Simulation summary

With r2SCAN, we obtain for Li1 O9 P3 Pb1 (P-1) a calculated band gap of 5.24 eV.
Calculations on C15H18N2O3 (P-1) with r2SCAN+rVV10 shifted to the HSE06 gap yield a refractive index at long wavelengths of 1.78, an electronic permittivity of 3.15, a refractive index at 589 nm of 1.84, a birefringence at long wavelengths of 0.337, a birefringence at 589 nm of 0.402 and a Abbe number of 14.
With HSE06, we obtain for Pb1 Pt5 Si1 (P4/mmm) a calculated band gap with spin-orbit coupling of 0.00 eV.
Calculations on Ga2 Pt8 Sn1 (C2/m) with r2SCAN yield a field gradient Vzz (Ga) of 4.52 ×10²¹ V/m², a field gradient's asymmetry (Ga) of 0.89, a quadrupole coupling size (Ga) of 18.7 MHz, a highest NQR line (Ga) of 10.5 MHz, a field gradient Vzz (Sn) of -15.9 ×10²¹ V/m² and a field gradient's asymmetry (Sn) of 0.70.
Calculations on Co6 Mn5 V1 (Cmmm) with r2SCAN yield a magnetisation of 1.84 T and a spin polarisation at Fermi level of 78 %.
Calculations on Ag4 Au1 Ba2 Zn3 (P-4m2) with r2SCAN yield a nearest neighbours (Ag–Zn) of 2.63 Å, a nearest neighbours (Ag–Au) of 2.77 Å and a nearest neighbours (Ba–Au) of 3.49 Å.
With r2SCAN+rVV10, we obtain for β-CsPbIBr2 an energy above hull of 21 meV/atom, a cohesive energy of 3.03 eV/atom, a density of 5.01 g/cm³ and a formation energy with spin-orbit coupling of -1.317 eV/atom.
Calculations on Bi2 Ca1 Cu1 (P4/nmm) with r2SCAN+rVV10 yield a plasma frequency of 4.76 eV, a rms Fermi velocity of 7.33 ×10⁵ m/s, a resistivity times mean free path of 17.4 ×10⁻¹⁶ Ω m², a lowest plasma frequency of 2.99 eV, a highest plasma frequency of 5.43 eV and a resistivity times mean free path along best axis of 13.9 ×10⁻¹⁶ Ω m².
With r2SCAN, we obtain for tin-119 Mössbauer spectra of pyrite-type SnN2 an isomer shift against CaSnO3 or SnO2 (Sn) of 0.81 mm/s, a quadrupole splitting (Sn) of -0.04 mm/s, a field gradient Vzz (Sn) of 0.54 ×10²¹ V/m² and a field gradient's asymmetry (Sn) of 0.00.
With r2SCAN+U, we obtain for Gd1 Np1 O6 Ra2 (Fm-3m) a mean Bader charge (Ra) of 1.62 e, a mean Bader charge (Gd) of 2.12 e, a mean Bader charge (Np) of 2.64 e and a mean Bader charge (O) of -1.33 e.
Calculations on IrCuIn4 (P4/mmm) with r2SCAN yield a states at the Fermi level per eV per atom of its element (Ir 5d) of 0.61, a states at the Fermi level per eV per atom of its element (Cu 3d) of 0.096, a states at the Fermi level per eV per atom of its element (In 5s) of 0.078 and a states at the Fermi level per eV per atom of its element (In 5p) of 0.38.
Calculations on C6H8Cl2N2O2Zn (Pc) with r2SCAN+rVV10 yield an elastic constant (C46) of 0.0 GPa.